Simulation summary

r2SCAN ΔSCF predicts that an O atom (neighbours Ga at 1.87 Å (which has 5 O), Ga at 1.89 Å (4 O), In at 2.12 Å (5 O)) in non-crystalline In–Ga–Zn oxide with [In]:[Ga]:[Zn] = 2:1:1 (defect-free, melt-quenched sample 2) (remark: not checked against measurements; a learned potential made the glass) has an O 1s core-level binding energy shift relative to the O average in the defect-free film of 0.25 eV.
r2SCAN ΔSCF gives an O atom (bonded to 2 Ti at 1.80 to 2.65 Å and 1 Hf at 1.96 Å; bonded to the added Ti; 1.8 Å into the monoclinic HfO2(010) from the electrode's outer plane) at Ti on Hf's site (3.2 Å into the monoclinic HfO2(010) from the electrode's outer plane) in a stack of (010)-oriented monoclinic HfO₂ between two (001)-oriented TiN electrodes with O added at an areal density of 3.7 nm⁻² (remark: atoms' shifts narrowly missed their lab check; one small model of the interface; the shift's zero is unsure by a few tenths of an eV) an O 1s core-level shift relative to the mean binding energy 3 to 5.5 Å from the metal in defect-free monoclinic HfO₂(010) of -1.05 eV.